Computed values

Pm-3m YZn(110)/F-43m HoNiSb(110) interface
functional: r²SCAN+rVV10
remark: this method failed a lab check: work of separation
ideal work of separation (W<sub>sep</sub>): 2.29 J m-2

P4/mcc TaTe<sub>4</sub>(100)/P4/ncc Sr<sub>3</sub>SiO<sub>5</sub>(101) interface
functional: r²SCAN+rVV10
remark: this method failed a lab check: work of separation
ideal work of separation (W<sub>sep</sub>): 0.755 J m-2

Cu(001) on ZrO2(001) (tetragonal zirconia structure)
functional: r²SCAN+rVV10
remark: this method failed a lab check: a work of adhesion's change between two substrates
separation work: 1.03 J m-2
work of adhesion (capped at twice the metal surface energy): 1.03 J m-2
angle of contact: 119 deg
experimental value: Cu on ZrO2: work of adhesion 0.65 J/m² (liquid metal)

Pm-3m FeCo(110)/Pnma Sb<sub>2</sub>Se<sub>3</sub>(100) interface
functional: r²SCAN+rVV10
remark: this method failed a lab check: work of separation
ideal work of separation (W<sub>sep</sub>): 1.53 J m-2

Imma NiFe<sub>2</sub>O<sub>4</sub>(100) [spinel (110)]/F-43m InP(110) interface
functional: r²SCAN+rVV10
ideal work of separation (W<sub>sep</sub>): 1.43 J m-2
minimum interfacial distance: 2.19 angstrom
interface dipole Δ: 0.487 eV

Fd-3m ZnAl2S4(110) on F-43m GaAs(110)
functional: r²SCAN+rVV10
ideal work of separation (W<sub>sep</sub>): 0.560 J m-2
minimum interfacial distance: 2.40 angstrom
interface dipole Δ: -0.0512 eV

F-43m AlSb(110)/I4/m Ba<sub>2</sub>CaWO<sub>6</sub>(112) interface
functional: r²SCAN+rVV10
ideal work of separation (W<sub>sep</sub>): 1.17 J m-2
minimum interfacial distance: 1.75 angstrom
interface dipole Δ: 1.24 eV

Pmmn Cu<sub>3</sub>Al(100)/P6<sub>3</sub>/mmc Ti<sub>3</sub>SiC<sub>2</sub>(0001) interface
functional: r²SCAN+rVV10
ideal work of separation (W<sub>sep</sub>): 4.05 J m-2
minimum interfacial distance: 2.53 angstrom
contact potential across the interface: 0.0682 eV

Pnma SnS(100)/Pnnm InS(010) interface
functional: r²SCAN+rVV10
ideal work of separation (W<sub>sep</sub>): 0.625 J m-2
minimum interfacial distance: 2.52 angstrom
interface dipole Δ: -1.73 eV

F-43m TiNiSn(110)/I-42d CuInSe<sub>2</sub>(110) interface
functional: r²SCAN+rVV10
ideal work of separation (W<sub>sep</sub>): 2.21 J m-2
minimum interfacial distance: 2.32 angstrom
interface dipole Δ: -0.182 eV

F-43m InP(110)/Fd-3m Lu<sub>2</sub>Ti<sub>2</sub>O<sub>7</sub>(110) interface
functional: r²SCAN+rVV10
ideal work of separation (W<sub>sep</sub>): 0.432 J m-2
minimum interfacial distance: 1.65 angstrom
interface dipole Δ: 1.18 eV

Pnma PtSi(100) on R-3m Ti5Al2C3(0001)
functional: r²SCAN+rVV10
ideal work of separation (W<sub>sep</sub>): 4.32 J m-2
minimum interfacial distance: 2.39 angstrom
contact potential across the interface: 0.323 eV

R-3m Bi(0001)/R-3m Bi<sub>2</sub>Te<sub>3</sub>(0001) interface
functional: r²SCAN+rVV10
remark: this method failed a lab check: work of separation
ideal work of separation (W<sub>sep</sub>): 0.425 J m-2

P4/nmm ThOS(001) on P63/mmc MoSe2(0001)
functional: r²SCAN+rVV10
ideal work of separation (W<sub>sep</sub>): 0.313 J m-2
minimum interfacial distance: 3.58 angstrom
interface dipole Δ: -0.0314 eV

P-3m1 Pr<sub>2</sub>O<sub>2</sub>Se(01-11)/Pm-3m SrTiO<sub>3</sub>(100) interface
functional: r²SCAN+rVV10
ideal work of separation (W<sub>sep</sub>): 1.43 J m-2
minimum interfacial distance: 1.97 angstrom
interface dipole Δ: -0.381 eV

Pm-3n Nb<sub>3</sub>Au(110)/R-3m NaInSe<sub>2</sub>(01-12) interface
functional: r²SCAN+rVV10
remark: this method failed a lab check: work of separation
ideal work of separation (W<sub>sep</sub>): 2.57 J m-2